Simulation summary

Mn(SO4)2·2H2O [P-1] / r2SCAN+U+rVV10 / CBM effective mass: 7.50 m0
InMnTlCl4 [P2_1/m, no. 11] / r2SCAN+U+rVV10 / CBM effective mass: 0.60 m0
PuCuCl6 [C2/m, no. 12] / r2SCAN+rVV10 / CBM effective mass: 6.10 m0
Al5As2PSe3 [Pmm2, no. 25] / r2SCAN / CBM effective mass: 0.44 m0
K2HgAcF8 [P-1] / r2SCAN / CBM effective mass: 26.00 m0
In2SrSe4 [I422, no. 97] / r2SCAN+rVV10 / CBM effective mass: 0.31 m0
InBeKF4 [P2_1/m, no. 11] / r2SCAN+rVV10 / CBM effective mass: 0.37 m0
KYbN4H8 [C2/c, no. 15] / r2SCAN / CBM effective mass: 31.00 m0
PuCaGe2O7 [C2, no. 5] / r2SCAN / CBM effective mass: 43.00 m0
C16H19BrO3S [P-1, no. 2] / r2SCAN+rVV10 / CBM effective mass: 3.20 m0
NbTlB2O6 [Pna2_1, no. 33] / r2SCAN / CBM effective mass: 1.20 m0
YTlLi2Br6 [R3, no. 146] / r2SCAN+rVV10 / CBM effective mass: 6.20 m0
CaZnPI [R-3m] / r2SCAN+rVV10 / CBM effective mass: 0.21 m0
HfAg3Y3Se8 [R-3m, no. 166] / r2SCAN+rVV10 / CBM effective mass: 0.90 m0
V2O5H2 [C2/m, no. 12] / r2SCAN+U+rVV10 / CBM effective mass: 4.00 m0
Nd7S6Cl9 [P2/c, no. 13] / r2SCAN+rVV10 / CBM effective mass: 2.80 m0